Calculated properties

According to GGA-PBEsol, CoTiRhSe4 (cobalt titanium rhodium selenide) (space group Cm, No. 8) has a density of states within about 0.2 eV of the Fermi level of 0.646 states/eV per atom, a spin polarisation near the Fermi level of -2.13 % and a largest spin moment on one atom of 0.324 μB.

According to r²SCAN0, Ba5Sb2OTe (space group P4/mmm, No. 123) has a calculated band gap of 1.90 eV.

According to optB88-vdW, Ta2CoAg (space group Pmm2) (on the lattice of Mo2CoAg) has a density of states within about 0.2 eV of the Fermi level of 0.936 states/eV per atom and a mean Fermi velocity of 2.962 10⁵ m/s.

At the vdW-DF-cx level, LaFI2 (space group R3m) shows a formation energy of -2.77 eV per atom.

At the HSE level, Sr2MgO2I2 (space group C2/m) (+1% biaxial strain in the (001) plane) shows a lattice constant a of 12.25 Å, a lattice constant b of 4.186 Å, a lattice constant c of 8.250 Å, a density of 4.517 g/cm³, a mean distance to the nearest neighbour of 2.428 Å and a shortest distance from Mg to its first shell of neighbours of 1.910 Å.

According to PET-MAD-S 1.6 (machine-learned potential), ordered Cd0.4Hg0.6S (space group R3m, No. 160) (+2.4% [1-100] uniaxial strain, lateral dimensions fixed) has an energy relative to the unstrained cell of 3.685 meV/atom and a uniaxial stress, positive in tension of 1.891 GPa.

According to r²SCAN, Sr2ZrSnO6 (strontium zirconium tin oxide) (space group P21/c, No. 14) has a calculated smallest direct gap of 4.899 eV.

At the GGA-PBEsol level, LaAl4ScO9 (lanthanum aluminum scandium oxide) (space group Cm, No. 8) shows a density of 4.537 g/cm³, a mean distance to the nearest neighbour of 1.887 Å, a lattice constant a of 13.79 Å, a lattice constant b of 3.011 Å, a lattice constant c of 7.919 Å and a β of the conventional cell of 104.1 °.

At the GGA-PBEsol level, BaSiP2O8 (space group C2/m, No. 12) ((001) in-plane biaxial strain of -2.4%) shows a mean in-plane stress, positive in tension of -6.732 GPa.

At the OFR2 level, Ba2SrY3Ag3In3 (space group Imm2, No. 44) (remark: doubtful: it includes the strain energy of another functional's geometry) shows a formation energy of -0.28 eV per atom.

At the GGA-PBEsol level, intermetallic Cr3FeCo4 (space group I4/mmm, No. 139) ((001) in-plane biaxial strain of +1.5%) (remark: doubtful) shows a lattice constant a of 3.512 Å, a lattice constant c of 13.72 Å, a density of 8.780 g/cm³, a mean distance to the nearest neighbour of 2.449 Å, a shortest distance from Cr to its first shell of neighbours of 2.448 Å and a longest distance from Cr to its first shell of neighbours of 2.484 Å.

At the AM05 level, ordered MgSn0.5Ge0.5P2 (space group I-4, No. 82) shows a mean electron effective mass of 0.15 electron masses.

At the r²SCAN-L level, Ag2Al2GeO6 (space group C2/m) (remark: doubtful: it includes the strain energy of another functional's geometry) shows a formation energy of -1.94 eV per atom.

According to GGA-PBEsol, ZrWV2C4 (space group C2/m) has a lowest optical phonon at the zone centre (negative if imaginary) of 76.86 cm⁻¹.

At the DFT-LDA level, Ti5VC6 (titanium vanadium carbide) (space group C2/m, No. 12) (lattice fixed to that of Hf5VC6) shows a density of states within about 0.4 eV of the Fermi level of 0.332 states/eV per atom.

At the Stillinger-Weber (force field) level, CdSe (cadmium selenide) (space group P42/mnm, No. 136) ((100)-plane biaxial strain: +4.5%, cell clamped out of plane) shows an energy relative to the unstrained cell of 43.04 meV/atom and a mean in-plane stress, positive in tension of 4.721 GPa.